Simulation summary

| Compound | Symmetry | Functional | Remark | Energy of mixing ΔE_mix (reference states: ZnO and CuO, both in space group Fm-3m) [meV atom⁻¹] |
|---|---|---|---|---|
| Zn3CuO4 (zinc copper oxide) | #221 | vdW-DF3-opt1 | doubtful: the cell and its end members may not have kept one structure | 0.362 |